* half-Heusler HfPtGe [F-43m]: GGA-PBEsol B_0 166 GPa
* Sn2GeSi [R3m]: GGA-PBEsol volume 27.7 A^3/atom
* SrRhZnAl2 [I4mm]: PET-OMat-S (machine-learned potential) Voigt–Reuss–Hill shear modulus 24.63 GPa, aggregate Young's modulus Y (VRH) 65.27 GPa, elastic stiffness coefficient c11 83.74 GPa, elastic stiffness coefficient c12 42.40 GPa, elastic stiffness coefficient c13 54.52 GPa, elastic stiffness coefficient c33 93.03 GPa
* Ca4N2ClI [P-6m2]: HSE frequency of the lowest Γ-point optical mode (negative values denote imaginary frequencies) 59.82 cm^-1
* HgCd2STe2 [C2]: r²SCAN S-wave velocity of the polycrystalline material 1.601 km s⁻¹, θ_D from the mean sound velocity 174.4 K
* MgPd5Te [P4/mmm]: vdW-DF-cx (remark: doubtful: it includes the strain energy of another functional's geometry) E_form -0.37 eV/atom
* Ni6TaSb [Cmmm]: GGA-PBEsol E_form -0.25 eV/atom
* Sr2Ir2Zn3Cd [Pm]: GGA-PBEsol B_0 62 GPa
* TeSe3O8 [Ama2]: HSE06+D3(BJ) (remark: without LO-TO splitting) highest-frequency Γ mode without LO–TO splitting 941 cm^-1
* Na2LiInBr6 [R3]: r²SCAN a-axis lattice constant 6.991 Å, c-axis length 21.02 Å, crystallographic density D_x 3.623 g cm⁻³, average distance from each atom to its closest neighbor 2.741 Å, average bond length from Br to its 4 closest atoms 2.848 Å
* cubic Mn2RuSn [F-43m]: PET-OMat-S (machine-learned potential) E_form 0.02 eV/atom
* Ru2W3CN4 [P3m1], keeping the Ti2W3CN4 lattice: WC electronic density of states near the Fermi level (within about 0.2 eV) 0.483 states/eV per atom
* VMo3Cu4Al4 [I4mm]: r²SCAN volume 13.9 A^3/atom
* high-temperature tetragonal NbPO5, -0.8% (100) biaxial strain: HSE c-axis length 4.121 Å, crystallographic density D_x 4.005 g cm⁻³, average distance from each atom to its closest neighbor 1.585 Å, shortest Nb–neighbor distance in the first coordination shell 1.737 Å, maximum first-shell Nb–neighbour separation r_max 1.986 Å, out-of-plane strain normal to (100) 0.298 %
* MgYZn4 [P6/mmm]: HISS (remark: without LO-TO splitting) highest-frequency Γ mode without LO–TO splitting 226 cm^-1
* BeHg2Zn2S5 [R3m]: GGA-PBEsol volume 20.4 A^3/atom
* GeBi2Se4 [R-3m], at 1 GPa: DFT-LDA frequency of the lowest Γ-point optical mode (negative values denote imaginary frequencies) 38.34 cm^-1
* CsRbSn2Br6 [R32]: r2SCAN+D3(BJ)-ATM E_form -1.50 eV/atom
* Ga2AlNP2 [I-4m2], -1.5% strain applied along the [001] axis: PBEsol+D3(BJ) calculated direct gap E_g,dir 0.769 eV
* YScSi [I4/mmm]: PBEsol+SOC electronic density of states near the Fermi level (within about 0.2 eV) 1.303 states/eV per atom
* Mn2CoGe [F-43m], sheared by +4.5% between the [110] and [001] axes: HSE (remark: doubtful: the run may have ended in a false, metastable or unconverged electronic or spin state; without LO-TO splitting) highest-frequency Γ mode without LO–TO splitting 282 cm^-1
* Sc2TaAsO8 [Cmmm]: SevenNet-l3i5 (machine-learned potential) E_form -2.61 eV/atom
* CsNaCdTe2 [I-4m2]: SCAN+rVV10 E_form -0.95 eV/atom
* BaZrAs2O8 [P-3]: MACE-MPA-0+D3(BJ) (machine-learned potential) frequency of the lowest Γ-point optical mode (negative values denote imaginary frequencies) 59.00 cm^-1
* InGaAlN3 [Cmc21]: GGA-PBEsol static ε_r 10.8
* Sr2Au [Pnnm], -1.2% (010) biaxial strain: r²SCAN a-axis lattice constant 7.164 Å, lattice parameter b 7.673 Å, c-axis length 4.477 Å, crystallographic density D_x 5.022 g cm⁻³, average distance from each atom to its closest neighbor 3.112 Å, shortest Sr–neighbor distance in the first coordination shell 3.112 Å
* LaGaF6 [Fm-3m]: GGA-PBEsol mean electronic dielectric constant ε_∞ 2.080, mean long-wavelength refractive index 1.442, birefringence Δn (n_e − n_o) 0.000
* SrCaF2 [R-3m]: PET-MAD-S 1.6 (machine-learned potential) E_form -3.12 eV/atom
* CaZnGa2Al [I-4m2]: PET-OMAD-S (machine-learned potential) (remark: without LO-TO splitting) highest-frequency Γ mode without LO–TO splitting 264 cm^-1
* CoPtBr6 [R-3]: r²SCAN frequency of the lowest Γ-point optical mode (negative values denote imaginary frequencies) 62.11 cm^-1
* Cu2YGaS4 [I-4], on the lattice of Cu2InGaS4: r²SCAN average distance from each atom to its closest neighbor 2.311 Å, average Y-site bond length (4 nearest neighbors) 2.575 Å
* Cu2O [Pn-3m], -1.5% strain applied along the [110] axis: HSE calculated band-gap energy 2.05 eV; vs measured: unstrained Cu2O (cuprite, Pn-3m): band gap 2.2 eV